{"compound": "V2Ru3Ir3", "space_group": "P-6m2", "system": "neutral vanadium-on-Ru antisite defect, 24-atom cell, from the pure elements", "method": "DFT-PBEsol", "E_f [eV]": -0.54}
{"compound": "MgSn4ZnO6", "space_group": "Cm", "method": "rVV10", "hole eff. mass (directional harmonic avg.) [m₀]": 0.836, "Voigt–Reuss–Hill shear modulus [GPa]": 14.25, "aggregate Young's modulus Y (VRH) [GPa]": 37.09, "VRH Poisson's ratio": 0.301}